{"formula": "amorphous InGaZnO4 with 6.9 OH per nm²", "case": "band of the O-H stretch of hydrogen-bonded OH bonded to two Zn (one mode per cell) at the reacting site before the step O-H* + O-WF5* → (O)2WF4* + HF (earlier: WF6 binds at O-H and loses F as HF), 1.2 nm² cell", "xc": "r2SCAN+rVV10", "remark": "not checked against measurements; one small patch, and a learned potential made the glass", "infrared intensity (per cell, field normal to the surface) [km/mol]": 60}
{"formula": "H diffusion in bulk bcc Nb", "xc": "r²SCAN", "remark": "this method missed its lab check", "energy of the substitutional H above the most stable state of H there [eV]": 2.50, "energy of the interstitial H above the most stable state of H there [eV]": 0.00}
{"formula": "pristine Si(001)(2×1)", "case": "band of the antisymmetric deformation of CH3 bonded to Si (2 modes per cell) at the reacting site after the step SiH3CH3(g) → SiH2CH3* + H* (at the two atoms of one dimer (bare Si and bare Ge)), 2.4 nm² cell", "xc": "GGA-PBEsol", "remark": "not checked against measurements; the product may have lower forms", "infrared intensity (per cell, field normal to the surface) [km/mol]": 4.9}
{"formula": "a free-standing (010) film of 6 cation layers cut from polar orthorhombic (Pca21) ZrO2", "case": "polar axis c, 2×1 cell, bare, doped with 1 La for Zr and 1 interstitial H per 54 Å² cell, dopants in the middle layers", "xc": "r2SCAN+rVV10", "remark": "not checked against measurements; the doped film is only metastable", "mean change on doping in the bond vectors of cation layer 1 (counted from the surface, mean of both faces) [Å]": 0.12, "mean change on doping in the bond vectors of cation layer 2 (counted from the surface, mean of both faces) [Å]": 0.21, "mean change on doping in the bond vectors of cation layer 3 (counted from the surface, mean of both faces) [Å]": 0.21}
{"formula": "Cl-adsorbed β-Si3N4(0001) (rearranged, initially bare, 12.0 atoms/nm²)", "case": "removal of one surface atom as SiCl4(g), 1.50 nm² cell", "xc": "rev-vdW-DF2//r2SCAN+rVV10", "remark": "not checked against measurements; a rebuilt layer, which a real surface needn't reach; an upper bound", "removal energy (at the easiest site found, with any ligands taken from the surface) [eV]": 3.32}
{"formula": "GaN", "case": "Sc(Ga)-Ca(Ga) pair, charge +1, spin 1, about Cs symmetry, nucleus: Ga with 4 N at 1.93 to 1.95 Å, 4.66 Å from the atom with the most spin, mean of 2 alike", "xc": "r2SCAN on HSE06 geometries", "remark": "the isotropic part lacks core polarization; in a test radical the isotropic part was over 25% off the all-electron value", "isotropic ⁶⁹Ga hyperfine coupling a [MHz]": -9.00, "axial ⁶⁹Ga hyperfine coupling b (A∥ = a + 2b) [MHz]": 1.38}
{"formula": "t-ZrO2:Ho (P42/nmc) with 18.8% Ho on the cation sublattice and 4.69% charge-compensating V_O on the O sublattice", "case": "stress-free, one quasi-random Zr26Ho6O61 cell", "xc": "r2SCAN+rVV10", "remark": "not checked against measurements; nearer to cubic than to tetragonal", "mean optical permittivity": 4.89}
{"formula": "free-standing wurtzite (P6_3mc) ZnO(10-10) slab with 6 cation layers", "case": "2×1 cell, bare, doped with 1 Be for Zn per 34 Å² cell, dopants in the middle layers", "xc": "PBEsol on r2SCAN+rVV10 geometries", "remark": "not checked against measurements", "solution energy (taking up wurtzite BeO and giving off wurtzite ZnO) [eV per Be]": 0.456, "magnitude of the change on doping in the vacuum-level step [eV]": 0.06}
{"formula": "homogeneous gas-phase silylation step Sn(CH3)4 + Si2H6 → Sn(SiH3)(CH3)3 + SiH3CH3", "xc": "ωB97X-D3(BJ)", "activation entropy at 298 K and 1 bar (from separated reactants, singlet path) [J/(mol K)]": -181.9, "zero-point contribution to the activation enthalpy (from separated reactants, singlet path) [kJ/mol]": 9.8}
{"formula": "monoclinic HfO2", "sg": "P21/c", "case": "Sc on Hf's site next to interstitial H, charge +1, spin 1/2, about C1 symmetry, nucleus: O with 3 Hf at 2.05 to 2.13 Å, 2.72 Å from the atom with the most spin", "xc": "DD-PBE0 on HSE06 geometries", "isotropic ¹⁷O hyperfine coupling a [MHz]": -4.79, "axial ¹⁷O hyperfine coupling b (A∥ = a + 2b) [MHz]": -7.44, "quadrupole coupling eQVzz/h of ¹⁷O [MHz]": 0.70, "net spin on the atom (in its Voronoi cell) [electrons]": 0.042}
{"formula": "amorphous In-Ga-Zn oxide (In:Ga:Zn = 1:1:2)", "case": "O atom (bonded to 1 In, 1 Ga and 1 Zn; 2.00 Å from the defect) at interstitial H (charge +1; as a hydroxyl; nearest metals Ga at 2.5 Å, In at 2.6 Å, In at 2.7 Å, Ga at 2.9 Å and Zn at 3.0 Å)", "xc": "LAK on r2SCAN geometries", "remark": "such values missed their lab check; a learned potential made the glass; the sign means little, as η is near 1", "quadrupole coupling C_Q of ¹⁷O [MHz]": 4.30}
{"formula": "amorphous In-Zn mixed oxide with a molar In-to-Zn ratio of 5:1", "case": "O atom (neighbours In at 2.06 Å (which has 5 O), Zn at 2.07 Å (4 O), In at 2.22 Å (6 O), In at 2.26 Å (5 O); 2.63 Å from the defect) at interstitial H (charge -1; as H on metal; nearest metals In at 1.8 Å, In at 2.3 Å, In at 2.5 Å, In at 3.1 Å and In at 3.1 Å)", "xc": "r²SCAN", "remark": "such values missed their lab check; a learned potential made the glass; usually not the lowest form at this charge; includes a lasting rearrangement of the glass", "quadrupole coupling C_Q of ¹⁷O [MHz]": -1.61, "field-gradient asymmetry η": 0.74}
{"formula": "reaction Ta((CH3)3CN)* → Ta* + (CH3)3CN* on Al-terminated Al3Ta(110) precovered with 17.2 Al per nm²", "case": "1.4 nm² cell", "xc": "r2SCAN+rVV10//rev-vdW-DF2", "remark": "the same calculation in rev-vdW-DF2 missed its lab check on clean surfaces' barriers; the barrier may be far too high, as the path may not begin at the reactant's lowest pose; the surface itself rearranges; a lower path, on which other bonds change too, may exist; the clean surface was searched harder than the layer; only an estimate, as no saddle converged", "energy of the transition state less that on the clean surface, both relative to the gas [eV]": 1.31}
{"formula": "sinoite (Si2N2O)", "case": "point defect Cr(Si), charge 0, spin 1, about C1 symmetry, nucleus: Si with 1 O at 1.62 Å and 3 N at 1.71 to 1.73 Å, 3.0 Å from the atom with the most spin", "xc": "PBEsol on HSE06 geometries", "net spin on the atom (in its Voronoi cell) [electrons]": 0.008}
{"formula": "the transition state of the gas-phase abstraction Al(CH3)2Cl + CF3 → Al(CH2)(CH3)Cl + CHF3", "case": "doublet path", "xc": "ωB97X-D3(BJ)", "magnitude of the imaginary frequency [cm-1]": 1669, "total Hirshfeld charge on the first reactant's atoms [e]": -0.05, "net spin population on the first reactant's atoms": 0.49}
{"formula": "Mg_5 on α-cristobalite SiO2(101) with 4.9 F/nm²", "case": "lowest form found, unreacted with the surface", "xc": "GGA-PBEsol", "remark": "the same calculation in r2SCAN+rVV10 missed its lab check", "binding energy per atom against isolated adatoms (positive if bound) [eV]": 0.44, "energy to detach one atom as an isolated adatom [eV]": 0.49, "energy per atom relative to the bulk metal [eV]": 1.22, "binding energy per atom against free atoms (positive if bound) [eV]": 0.49, "energy to split into adsorbed clusters of 3 and 2 atoms [eV]": 1.41}